Computed values

Pt4Fe4Ga (No. 139) by DFT-PBEsol => volume 13.4 Å³/atom
K2Mg2SbBi (No. 99) by DFT-r2SCAN => volume 32.7 Å³/atom
CuSn3O4 (No. 99), +2% biaxial strain in the (001) plane by rev-vdW-DF2 => volume 16.9 Å³/atom
Y3TiCo8 (No. 160), at 2.5 GPa by DFT-r2SCAN (remark: doubtful) => volume 14.4 Å³/atom